First-principles data

According to PET-OMat-S+D3(BJ) (machine-learned potential), Sb₄S₃SeTe₂ in Pm has a bulk modulus of 33 GPa.

According to MEAM (force field), MnCoFeNi₅ in P4/mmm has a bulk modulus of 180 GPa.

At the PBEsol level, Rb₂ZnNiCl₆ in P3̄m1 shows a bulk modulus of 19 GPa.

According to PET-MAD-S 1.6+D3(BJ) (machine-learned potential), GaAlTe₂ in P3m1 has a bulk modulus of 25 GPa.